Simulation summary

## pristine Ru(0001), reaction Ti(NMe2)4 → C8H23N4Ti* + H* (by C-H scission; Ti(NMe2)4 = tetrakis(dimethylamido)titanium), 1.01 nm² periodic slab, gas held at 10 Pa
transition-state theory on rev-vdW-DF2//r²SCAN+rVV10 results
remark: this method missed its lab check on sticking probabilities; crowded by its periodic images
Arrhenius activation energy of the reaction from the adsorbed state at 250 °C: 0.27 eV
log10 of the rate constant from the adsorbed state in s⁻¹ at 250 °C: 10.5
common logarithm of the rate coefficient for the reverse process (per second) at 250 °C: 4.1
log10 of the reactive sticking coefficient at 250 °C: 0.0

## Si-terminated IrSi(011) with one Ir atom 3.5 Å below the surface replaced by Pt, axes chosen so that b < a < c
BEEF-vdW on rescaled rev-vdW-DF2 geometries results
remark: the same calculation in rev-vdW-DF2 missed its lab check on pure metals
formation energy of substitutional Pt on the Ir site (referenced to the elemental solids): -0.16 eV

## process CF3SH(g) + e⁻ → CF3S(g) + H⁺(g) + 2e⁻, parent molecule: trifluoromethanethiol
CCSD(T)//ωB97X-D3(BJ) results
remark: not checked against measurements
reaction threshold energy from thermochemistry at 0 K: 17.45 eV

## ZnO, Sn-vacancy pair (Sn(Zn)–Va(Zn)), charge 0, atom: O with 1 Sn at 1.93 Å and 2 Zn at 1.95 Å, 1.9 Å from the defect
HSE06 ΔSCF on r²SCAN geometries results
remark: such values missed their lab check
O 1s binding energy shift with respect to the pristine bulk: 0.20 eV

## Ag(110) substrate with a pseudomorphic Fe coating
rev-vdW-DF2 results
remark: the same calculation in r2SCAN+rVV10 missed its lab check on wetting
wetting energy per atom for monolayer 1 (relative to unstrained bulk metal, negative if wetting is favorable): 1.63 eV
formation energy of the first monolayer per unit area, from the bulk metal and the bare substrate: 2.18 J/m2
binding energy per atom of the first monolayer relative to free atoms (positive = bound): 3.41 eV
energy per atom for the first ML to go subsurface, under the outermost substrate layer: -0.27 eV

## Gd-doped wurtzite GaN with Gd on 33.3% of cation sites, stress-free, single Ga32Gd16N48 special quasirandom structure, collective polarization reversal through the hexagonal-BN-like intermediate
DFT (PBEsol) results
ferroelectric polarization Ps along c, half of the total reversal 2P_s: 107.4 μC cm⁻²

## the gas-phase dissociative ionization e⁻ + CaBr2 → CaBr + Br⁺ + 2 e⁻
PBE0-D3(BJ)//ωB97X-D3(BJ) results
remark: not checked against measurements
reaction threshold energy from thermochemistry at 0 K: 16.04 eV

## elementary step PH2* → PH* + H* at the Al/Ir-terminated (110) surface of IrAl
rev-vdW-DF2 results
remark: the saddle is mainly another motion than the bond's breaking
dTS(P-H), breaking bond: 1.45 Å
absolute value of the transition-state imaginary frequency, frozen slab: 570 cm-1
Q_ads^TS (Bader, net): -0.09 e
change in forward activation energy on including zero-point energy: -0.07 eV

## amorphous Ga-Zn oxide (Ga:Zn = 1:2), O atom (bonded to 4 Zn at 2.01 to 2.04 Å), defect-free, quenched sample 1
r2SCAN meta-GGA results
remark: such values missed their lab check; a learned potential made the glass
nuclear quadrupole coupling constant C_Q of ¹⁷O: 3.58 MHz
electric field gradient asymmetry parameter: 0.37

## amorphous form of InGaZnO4, O atom (bonded to 1 Ga and 2 Zn; to 1 Ga and 3 Zn without the defect; 3.87 Å from the defect) at an O vacancy (charge 0; the missing O was bonded to 1 In, 1 Ga and 2 Zn; nearest metals Ga at 1.7 Å, Zn at 1.8 Å, Zn at 2.3 Å, In at 2.4 Å and Zn at 3.2 Å)
LAK on r²SCAN geometries results
remark: such values missed their lab check; a learned potential made the glass
nuclear quadrupole coupling constant C_Q of ¹⁷O: 5.10 MHz

## bare W(110), isopropoxodimethylaluminium adsorbed on a full inhibitor layer of butanethiol (bound by BuSH → C4H9* + S* + ½ H2; 2.7 per nm²), less one molecule per cell,, 1.48 nm² cell, gas at 10 Pa
transition-state theory on r²SCAN+rVV10 results
remark: not checked against measurements; with estimated vibrations
common logarithm of the fraction of sites occupied by the intact molecule at equilibrium at 250 °C, disregarding reactions: 0.0

## bare Cu(111), reaction MeSH → SMe* + H* (by S-H scission; MeSH = methanethiol), 0.88 nm² cell
r²SCAN+rVV10 results
dTS(S–H) of the bond cleaved in the reaction: 1.68 Å
lower limit of the transition-state imaginary frequency: 932 cm-1
zero-point correction to the activation energy measured from the separated reactants: -0.12 eV

## otherwise clean Si(001) 2×1 surface with one As atom in the nearest equivalent outermost-layer site not bonded to the site, reaction H* + H* → H2(g) (recombinative desorption) at the two atoms of one dimer (Si-H and Si-H), 2.36 nm² surface cell
transition-state theory on HSE06-D3(BJ)//r²SCAN+rVV10 results
remark: r2SCAN+rVV10 missed its lab check on barriers
log10 of k in 1/s for the activated step at a temperature of 400 °C: -5.0
log10 of k in 1/s for the activated step at a temperature of 600 °C: -0.8
log10 of k in 1/s for the activated step at a temperature of 800 °C: 1.9
log10 of k in 1/s for the activated step at a temperature of 1000 °C: 3.7

## free pair of neutral iron and bromine atoms, lowest electronic state found, relative to the separated-atom limit
scalar-relativistic r²SCAN results
remark: not checked against measurements
pair potential V(r) at r = 0.6 Å: 826.4 eV
pair potential V(r) at r = 0.7 Å: 485.9 eV
pair potential V(r) at r = 0.8 Å: 290.2 eV
pair potential V(r) at r = 0.9 Å: 173.9 eV
pair potential V(r) at r = 1 Å: 105.8 eV
pair potential V(r) at r = 1.1 Å: 66.04 eV

## pristine Mo(110), bis(cyclopentadienyl)dihydridomolybdenum adsorbed, 1.12 nm² supercell
r²SCAN+rVV10 results
remark: the adsorbed molecule has a nearly broken bond
supercell dipole moment change due to adsorption, positive when the positive end points to the vacuum: 0.69 e Å
ΔΦ: -1.16 eV
zero-point correction to the adsorption energy, ΔE_ZPE: -0.20 eV
adsorption entropy ΔS_ads at 250 °C and 1 bar, harmonic approximation: -198 J/(mol K)

## Dy2O3 (Ia-3), Mo on Dy's site, on the 8a site with 6 O neighbours at a mean 2.28 Å
r²SCAN with HSE06 band edges results
ZPL for capture of a valence-band hole (initial charge state +1): 2.78 eV
relaxation energy for hole capture in charge state +1: 0.89 eV
mean phonon energy of the q → q + 1 hole-capture transition with q = +1: 70 meV
lower bound on the Huang–Rhys factor S for hole capture in charge state +1: 12.8
crossing-point barrier for nonradiative multiphonon hole capture by the center in charge state +1: 1.00 eV
PL FWHM (300 K, hole capture, initial charge +1): 0.63 eV

## Si30B8O72 glass (a borosilicate with cation ratio B:Si = 4:15), reaction Si-O + H2O → Si-OH + H-O of one molecule with one Si-O bond, averaged over 3 representative bonds
r²SCAN on r²SCAN+rVV10 geometries results
remark: the same calculation in r2SCAN+rVV10 missed its lab check on reaction energies; the glass is a bond-switching model
ΔE_rxn (vs. free molecule + empty glass, negative = favourable): 0.49 eV

## β-Si3N4, P-H pair (P(Si)–H(i)), net magnetization 0 μB (q = +2), 1 μB (q = +1), metastable geometry for q = +1
r2SCAN meta-GGA results
remark: one charge is never the lowest (negative U); the pair isn't bound at some charges
mass-weighted atomic displacement between the relaxed +2 and +1 charge states: 2.14 amu^½ Å
maximum atomic displacement between charge states +2 and +1: 0.23 Å

## Ti(N(CH3)2)Cp adsorbed on Si-terminated C54-TiSi2(111)
rev-vdW-DF2 results
C-C bond length of the adsorbed species: 1.42 Å

## gaseous bis(1-dimethylamino-2-methyl-2-propoxo)nickel (Ni(dmamp)2), C atom (bonded to 3 H and N; one of 4 alike), gas phase, single molecule
r²SCAN+rVV10 results
shortest C–H bond length: 1.09 Å
maximum bond distance r_max(C–H): 1.10 Å
d(C–N): 1.48 Å

## free pair of neutral manganese and copper atoms, lowest electronic state found, unrestricted calculation
scalar-relativistic r²SCAN results
number of spin-up minus spin-down electrons with the atoms 2.2 Å apart: 6

## gas-phase ion-pair formation e⁻ + CH2C≡CH → CHCCH⁺ + H⁻ + e⁻, parent molecule: propargyl radical
PBE0-D3(BJ)//ωB97X-D3(BJ) results
remark: not checked against measurements
reaction threshold energy from thermochemistry at 0 K: 12.50 eV

## amorphous In-Ga-Zn oxide (In:Ga:Zn = 4:2:3), O atom (bonded to 1 In, 1 Ga and 1 Zn; 1.96 Å from the defect) at interstitial H (charge +1; as a hydroxyl; nearest metals Zn at 2.5 Å, In at 2.6 Å, In at 2.9 Å, In at 3.1 Å and Ga at 3.2 Å)
LAK on r²SCAN geometries results
remark: such values missed their lab check; a learned potential made the glass
nuclear quadrupole coupling constant C_Q of ¹⁷O: 3.78 MHz

## hydroxylated monoclinic ZrO2(-111) with 4.5 μ-OH per nm², after adsorbing 4.5 HCl/nm², removal of one surface atom as H2O(g), 1.33 nm² surface cell
rev-vdW-DF2//r²SCAN+rVV10 results
remark: not checked against measurements; a rebuilt layer, which a real surface needn't reach; an upper bound
removal energy of the most easily removed site found, with surface species providing any ligands: 1.07 eV